Simulation summary

HSE06 run on RaAs2O6 in P-31m, +0.8% uniaxial strain along [1-100] finished: strain averaged over the two transverse directions = -0.211 %
HSE06 run on lithium niobite (LiNbO₂), +1.5% uniaxial strain parallel to [11̄00] finished: strain averaged over the two transverse directions = -0.259 %